DFT results

Q: What does HSE06 ΔSCF give for a Si atom (bonded to 4 O at 1.59 to 1.81 Å; 2.5 Å from the defect's centre; 3.0 Å into the amorphous SiO2 from the interface) at a Si dangling bond (backed by three O) (charge +1; 3.4 Å into the amorphous SiO2 from the interface) in a stack of model 4 of the SiO2/Si(001) interface (remark: atoms' shifts narrowly missed their lab check; one small model of the interface; the frozen core made Si's shifts 12% too large in test molecules)?
A: The XPS binding-energy shift of Si 2p from the same atom's defect-free value is 1.97 eV.

Q: What does HSE06 ΔSCF give for a Si atom (bonded to 3 C at 2.00 to 2.02 Å; 0.0 Å from the defect's centre; 0.5 Å into the 4H-SiC from the interface at the Si face (0001) of 4H-SiC) at a Si dangling bond (backed by three C) (charge -1; 0.5 Å into the 4H-SiC from the interface at the Si face (0001) of 4H-SiC) in a stack of nitrogen-containing SiO2 on the ±(0001) surfaces of 4H-SiC (remark: atoms' shifts narrowly missed their lab check; one small model of the interface; the frozen core made Si's shifts 12% too large in test molecules)?
A: The XPS binding-energy shift of Si 2p from the same atom's defect-free value is -2.09 eV.

Task: estimate the PBEsol ΔSCF on r2SCAN geometries result for As on Si's site next to Sb on Si's site in diamond cubic Si (space group Fd-3m) (charge 0, atom: Si with 3 Si at 2.35 Å and 1 As at 2.36 Å, 2.4 Å from the defect) (remark: such values missed their lab check; one k-point can split like atoms by about 0.3 eV; the frozen core may make Si's shifts 10 to 20% too large).
Answer: ΔEB(Si 2p) relative to the perfect crystal 0.21 eV

Q: What does PBEsol ΔSCF on HSE06 geometries give for a Si atom (bonded to 4 O at 1.60 to 1.64 Å; 7.4 Å from the defect's centre; 1.5 Å into the amorphous SiO2 from the interface) at interstitial H (charge +1; 5.7 Å into the amorphous SiO2 from the interface) in a stack of amorphous HfO2 on amorphous SiO2 (remark: atoms' shifts narrowly missed their lab check; one small model of the interface; the frozen core made Si's shifts 12% too large in test molecules)?
A: The Si 2p CLS vs. mean BE inside defect-free a-SiO2 is 0.03 eV, the initial-state part of ΔEB(Si 2p) w.r.t. the mean EB of interior sites in amorphous SiO2 with the defect absent is 0.20 eV and the screening contribution to the Si 2p binding-energy shift with respect to the average inside the a-SiO2 without the defect is -0.17 eV.

Task: estimate the PBEsol ΔSCF on r2SCAN geometries result for a F interstitial (F_i) in quartz (silicon dioxide) (space group P3_221, #154) (charge -1, atom: Si with 4 O at 1.65 to 1.73 Å and 1 F at 1.72 Å, 1.7 Å from the defect) (remark: such values missed their lab check; the frozen core may make Si's shifts 10 to 20% too large).
Answer: ΔEB(Si 2p) relative to the perfect crystal -1.38 eV

Task: estimate the r2SCAN ΔSCF result for C at the N position neighboring O at the N position (C_N–O_N) in beta-silicon nitride (charge 0, on the N site with 3 Si at 1.73 to 1.74 Å and the N site with 3 Si at 1.73 Å, atom: Si with 1 C at 1.71 Å, 2 N at 1.73 Å and 1 O at 1.86 Å, 1.7 Å from the defect) (remark: such values missed their lab check; the frozen core may make Si's shifts 10 to 20% too large).
Answer: ΔEB(Si 2p) relative to the perfect crystal -0.29 eV, Si 2p initial-state CLS vs. defect-free bulk -0.16 eV and screening contribution to the Si 2p binding-energy shift with respect to the pristine crystal -0.13 eV

Task: estimate the r2SCAN ΔSCF result for O on C's site next to O on C's site in 4H-SiC (space group P63mc) (4H polytype, charge 0, on the C site with 4 Si at 1.88 to 1.90 Å, atom: Si with 1 O at 1.67 Å, 2 C at 1.87 to 1.89 Å and 1 Si at 2.33 Å, 1.6 Å from the defect) (remark: such values missed their lab check; the frozen core may make Si's shifts 10 to 20% too large).
Answer: silicon 2p core-electron binding energy minus its value at the same site in the defect-free lattice -0.41 eV, Si 2p BE shift referenced to the mean over Si sites in the pristine host -0.43 eV, initial-state Si 2p binding-energy shift with respect to the corresponding site in the pristine crystal -0.21 eV and screening contribution to the Si 2p binding-energy shift with respect to the corresponding site in the pristine crystal -0.20 eV

Q: What does r2SCAN ΔSCF on HSE06 geometries give for a Si atom (bonded to 1 O at 1.64 Å and 3 Si at 2.35 to 2.39 Å; 0.6 Å into the Si from the Si/SiO2 interface at the channel's upper face) in a stack of Si(001) channel with Al-doped HfO2/SiO2 as gate dielectric (remark: atoms' shifts narrowly missed their lab check; one small model of the interface; the frozen core made Si's shifts 12% too large in test molecules)?
A: The silicon 2p binding energy minus its average over the interior of the Si layer is 0.97 eV.

Task: estimate the PBEsol ΔSCF on r2SCAN geometries result for an O-on-N antisite neighboring a N-site vacancy (O_N–V_N) in orthorhombic disilicon dinitride oxide (Si2N2O) (space group Cmc2_1, #36) (charge -2, atom: Si with 2 O at 1.64 to 1.73 Å, 1 N at 1.93 Å and 2 Si at 2.29 to 2.36 Å, 1.6 Å from the defect) (remark: such values missed their lab check; the frozen core may make Si's shifts 10 to 20% too large).
Answer: ΔEB(Si 2p) relative to the perfect crystal -2.59 eV

Task: estimate the HSE06 ΔSCF result for a Si atom (bonded to 4 O at 1.62 to 1.63 Å; 1.8 Å from the defect's centre; 4.2 Å into the amorphous Si4O5N2 from the interface) at an N vacancy (charge -1; 3.0 Å into the amorphous Si4O5N2 from the interface) in a stack of Si4O5N2 on Si(001) (remark: atoms' shifts narrowly missed their lab check; one small model of the interface; atoms move off their sites; the frozen core made Si's shifts 12% too large in test molecules).
Answer: XPS binding-energy shift of Si 2p from the same atom's defect-free value -0.09 eV

Q: What does PBEsol ΔSCF on HSE06 geometries give for a Si atom (bonded to 1 O at 1.68 Å and 2 Si at 2.37 to 2.41 Å; 1.4 Å from the defect's centre; 0.6 Å into the Si0.75Ge0.25 from the interface) at an O vacancy (charge 0; 0.2 Å into the Si0.75Ge0.25 from the interface) in a stack of SiO2 on strained Si0.75Ge0.25(001) lattice-matched in plane to Si (remark: atoms' shifts narrowly missed their lab check; one small model of the interface; the alloy is an ordered stand-in; the frozen core made Si's shifts 12% too large in test molecules)?
A: The EB(Si 2p) − ⟨EB⟩(Si 2p inside defect-free Si0.75Ge0.25) is 1.20 eV, the Si 2p core-level shift in the initial-state approximation, relative to the average for atoms inside the Si0.75Ge0.25 in the absence of the defect is 1.08 eV and the Si 2p final-state shift vs. the average peak position in the interior of the pristine Si0.75Ge0.25 is 0.12 eV.

Q: What does r2SCAN ΔSCF on HSE06 geometries give for the mean line of the regular Si atoms inside the amorphous SiO2 on the channel's upper face in a stack of HfO2/SiO2 on Si0.75Ge0.25(001) strained to Si (remark: one small model of the interface; the alloy is an ordered stand-in; the frozen core made Si's shifts 12% too large in test molecules; includes this model's interface dipole)?
A: The core-level shift (CLS) of Si 2p from its mean binding energy at interior sites of the Si0.75Ge0.25 is 3.82 eV.